Simulation summary

formula	system	functional	remark	ΔVL on adsorption with respect to the adsorbate-free substrate [eV]
α-cristobalite SiO$_{2}$(101) surface with 2.4 OSi(CH3)3 and 2.4 OH groups per nm²	adsorbed product of the step O-H* + HfCl4 → O-HfCl3* + HCl, coverage 0.61 per nm²	r2SCAN on r2SCAN+rVV10 geometries	one of several forms of this termination; the product may have lower forms	0.15